First-principles data

Compound, Symmetry, System, Theory, Remark, Harmonic frequency [cm^-1]
cubic Y2O3, Ia-3, "interstitial H, charge +1, C1 symmetry, local vibrational mode: the highest of 3, mainly a stretch of O-H", HSE06 at r2SCAN's lattice, "rough, as the stretch pulls hard on its neighbours", 3365